Calculations on the (110) surface of Sc2RuSn (P4/mmm) (9.1 Å film) with vdW-DF-cx yield a work function φ of 4.07 eV.

With HSE06, we obtain for a selenium substitutional on phosphorus (SeP) (site 1 of 2) in ordered GaP0.25As0.25Sb0.5 (Cm) (site fraction 1/4) a theoretical widest gap in the density of states around EF of 0.734 eV and a theoretical highest occupied to lowest unoccupied eigenvalue gap of 0.000 eV.

With r2SCAN+D3(BJ), we obtain for Bi4Sb2S2Te7 (P1) (remark: doubtful: it includes the strain energy of another functional's geometry) a formation energy per atom of -0.23 eV per atom.

Calculations on Ta3Nb4N7 (P3m1) with HSE06 yield a formation energy per atom of -1.29 eV per atom.

With r²SCAN, we obtain for LiScZrCoCu2Al3 (Pm) a formation energy per atom of -0.32 eV per atom.

With r²SCAN, we obtain for the (101) surface of CaZr4Zn5 (P4/mmm) (9.9 Å film) a specific surface energy of 1.71 J/m2.

Calculations on LuPdSn (P31m) with rMS-RPBEl yield a density of states within about 0.4 eV of the Fermi energy of 0.381 states/eV per atom.

Calculations on SrNi4In2 (I4/mcm) with GGA-PBEsol yield a density of states within about 0.4 eV of the Fermi energy of 0.899 states/eV per atom.

With GGA-PBEsol, we obtain for Ba2SrGe6 (Immm) a density of states within about 0.4 eV of the Fermi energy of 0.341 states/eV per atom.

Calculations on a (001)-oriented surface of Ta6RhPt5 (Immm) (slab thickness = 11.8 Å) with HSE06 (remark: doubtful: it includes the strain energy of another functional's geometry) yield a specific surface energy of 2.89 J/m2.

With HSE06, we obtain for a (001)-oriented surface of Ba2CoN2 (I4/mmm) (slab thickness = 12.7 Å) (remark: doubtful: it includes the strain energy of another functional's geometry) a specific surface energy of 0.22 J/m2.

With HSE06, we obtain for Al substituting for Ge in GeTe2 (I-4) (1 in 10) a theoretical highest occupied to lowest unoccupied eigenvalue gap of 0.000 eV.

Calculations on a neutral vacancy on the palladium sublattice (VPd) (5-fold site) in LaPd2GaGe (P4/nmm) (30-atom host supercell) with HSE06 yield a density of states within about 0.4 eV of the Fermi energy of 0.546 states/eV per atom.

Calculations on an iodine substitutional on selenium (ISe) in CdZn5SeTe5 (P3m1) (site fraction 1/4) with LDA (remark: doubtful: it includes the strain energy of another functional's geometry) yield a substitutional energy of 1.15 eV.

Calculations on neutral antisite palladium on the arsenic sublattice (PdAs) in Pd4Cu3As (I4/mmm) (32 atoms per supercell, pure elements as reference) with HSE06 (remark: doubtful: it includes the strain energy of another functional's geometry) yield a formation energy E_f of 0.46 eV.

With r2SCAN+D3(BJ), we obtain for a two-dimensional (2D) nanosheet of ordered InSbS1.5Te1.5 (Pm) (2-layer stack) a density of states within about 0.2 eV of the Fermi energy of 0.179 states/eV per atom.

Calculations on a silicon substitutional on germanium (SiGe) (site 1 of 3) in La2Ni3PtGe4 (C222) (site fraction 1/12) with PET-OMAD-S (machine-learned potential) yield a substitutional energy of -0.22 eV.

Calculations on the (10-10) surface of Ba2Al (P-62m) (22.7 Å film) with r²SCAN yield a specific surface energy of 0.39 J/m2.

With SevenNet-l3i5 (machine-learned potential), we obtain for rutile SnO2 a formation energy per atom of -1.64 eV per atom. Experiment gives it a formation enthalpy of -581 kJ/mol (cassiterite, 298 K).

With r²SCAN, we obtain for a (110)-oriented surface of TaRu2In (Fm-3m) (slab thickness = 8.9 Å) an average nearest-neighbour interatomic distance of 2.615 Å, a vertical distance between the film's topmost and bottommost nuclei of 7.543 Å and a shortest interatomic distance d_min of 2.570 Å.

With r2SCAN+D3(BJ)-ATM, we obtain for Ti2InN MAX phase a density of states within about 0.4 eV of the Fermi energy of 0.501 states/eV per atom.

Calculations on a nickel substitutional on cobalt (NiCo) in ScHfRuCo (F-43m) (site fraction 1/8) with r2SCAN+rVV10 yield a spin polarization P close to the Fermi level of 28.02 % and a largest atomic spin magnetic moment of 1.181 Bohr magnetons.

With GGA-PBEsol, we obtain for a (001)-oriented surface of Ti2VO6 (Pnnm) (slab thickness = 12.4 Å) a density of states within about 0.2 eV of the Fermi energy of 0.384 states/eV per atom, a spin polarization P close to the Fermi level of 99.37 % and a largest atomic spin magnetic moment of 0.737 Bohr magnetons.

Calculations on a neutral vacancy on the carbon sublattice (VC) (next to 3 Hf and 3 Nb) in Hf2Nb2C3 (P-1) (35 atoms per supercell, pure elements as reference) with HSE06 (remark: doubtful: it includes the strain energy of another functional's geometry) yield a formation energy E_f of 2.69 eV.

Calculations on a neutral Pt vacancy in Sc4Pt2AuAg (R-3m) (32-atom cell) with HSE06 yield a density of states within about 0.4 eV of the Fermi energy of 0.516 states/eV per atom.

Calculations on a (110)-oriented surface of MnAu2Zn (Fm-3m) (slab thickness = 4.4 Å) with r²SCAN yield an average nearest-neighbour interatomic distance of 2.733 Å, a vertical distance between the film's topmost and bottommost nuclei of 2.385 Å and a shortest interatomic distance d_min of 2.730 Å.

Calculations on an antimony substitutional on tin (SbSn) in Nb5Sn (C2/m) (site fraction 1/4) with vdW-DF2 yield a substitutional energy of -0.03 eV.

Calculations on a strontium substitutional on lanthanum (SrLa) in LaRh3Ga2 (P6/mmm) (site fraction 1/6) with GAM yield a density of states within about 0.4 eV of the Fermi energy of 0.577 states/eV per atom.

Calculations on LuLi2Ag3 (P-3m1) with SOGGA yield a theoretical Eg of 0.00 eV.

With GGA-PBEsol, we obtain for Ir3RuO8 (R-3) a formation energy referenced to the Pa-3 phases of RuO2 and IrO2 of -5.690 meV atom⁻¹.

With r2SCAN+D3(BJ), we obtain for a germanium substitutional on boron (GeB) in SrB2PtO6 (R-3) (doped with 25% germanium) a total spin magnetic moment of the cell of 1 Bohr magnetons and a largest atomic spin magnetic moment of 0.166 Bohr magnetons.

Calculations on NbMo (Fd-3m) with optB88-vdW yield a density of states within about 0.2 eV of the Fermi energy of 0.645 states/eV per atom and a ⟨vF⟩ of 7.935 10⁵ m/s.